First-principles data

ordered SnSe0.5S0.5 (space group Pm), 3/3 SL by r2SCAN+rVV10 => directionally averaged hole effective mass (harmonic mean) 0.154 mₑ
La2PdPtGe4 (space group Amm2), 1/1 SL by r2SCAN => ΔE_f -1.0 eV/atom
CaIrPtSi2 (space group P4/nmm) by HSE12s => electronic DOS in a window of about ±0.4 eV centered on the Fermi energy 0.295 states/eV per atom
NaAlTe2 (space group P-3m1) by LDA => m_e* 0.32 mₑ
FeCoGaGe (space group P4/nmm), 1/1 SL by LDA => electronic DOS in a window of about ±0.4 eV centered on the Fermi energy 0.614 states/eV per atom
Nb3S (space group Pm-3n) by HSE06 => V/N 16 Å³/atom
LaPdGe2Si (space group I4mm) by r2SCAN => electronic DOS in a window of about ±0.4 eV centered on the Fermi energy 0.264 states/eV per atom
AuAlZn (space group P4/nmm), 1 + 1 superlattice by SevenNet-0 (machine-learned potential) => ΔE_f -0.3 eV/atom
CsRbHfF4Br2 (space group P2/m), 2/2 SL by HSE06 (remark: doubtful: it relaxed to a cell whose proportions differ from the given one's by over 8%) => calculated energy band gap 6.1 eV
HfNi2Si2 (space group I4/mmm) by WC (remark: doubtful: it includes the strain energy of another functional's geometry) => ΔE_f -0.8 eV/atom
TaTiCo2 (space group P4/mmm), 1 + 1 superlattice by PBEsol => V/N 13 Å³/atom
Y2CdAg (space group Fm-3m) by LDA+SOC => electronic DOS in a window of about ±0.4 eV centered on the Fermi energy 1.000 states/eV per atom